First-principles data

## bare SnO2(110) in the rutile structure, ordered monolayer of the phosphonic acid C6H7O3P (R-PO(OH)2 → RPO3H* + H*, R = phenyl, H* on a surface anion), 3.11 molecules/nm², 2 per cell
optB88-vdW on rev-vdW-DF2 geometries results
remark: this kind of calculation missed its lab check; sensitive to the slab's thickness; such changes were mostly too negative; a proton has passed between the heads, so the equation gives their average form
ΔWF upon coating (vacuum-level offset, band bending not included): -1.78 eV

## pristine (110) facet of Ta, ordered monolayer of the alkyne C20H38 (R-C≡CH → RCC* + ½ H2, R = octadecyl), 3.72 molecules/nm², 2 per cell
r²SCAN+rVV10 on rev-vdW-DF2 geometries results
remark: this kind of calculation missed its lab check; such changes were mostly too negative
change in work function after coating (Δφ): -1.12 eV

## bare TiO2(110) in the rutile structure, ordered monolayer of the carboxylic acid C13H23F3O2 (R-COOH → RCOO* + H*, R = 12,12,12-trifluorododecyl, H* on a surface anion), 3.92 molecules/nm², 3 per cell
rev-vdW-DF2 results
remark: this kind of calculation missed its lab check; sensitive to the slab's thickness; such changes were mostly too negative; not every molecule is bonded to the surface; protons moved, so the layer isn't quite the equation's product
ΔWF upon coating (vacuum-level offset, band bending not included): -0.64 eV

## pristine (111) facet of Pd, ordered monolayer of the amine C18H39N (R-NH2 → RNH2*, R = octadecyl), 3.81 molecules/nm², 1 per cell
rev-vdW-DF2 results
remark: this kind of calculation missed its lab check; r2SCAN+rVV10's magnetism here may be an artefact; such changes were mostly too negative
change in work function after coating (Δφ): -2.75 eV